{"compound": "In3PAs2", "space_group": "C2221", "method": "PET-MAD-S 1.6 (machine-learned potential)", "ΔEf [eV/atom]": -0.38}
{"compound": "ordered Ge0.9Si0.1", "space_group": "R3m", "method": "GGA-PBE", "remark": "doubtful: it includes the strain energy of another functional's geometry", "ΔEf [eV/atom]": 0.03}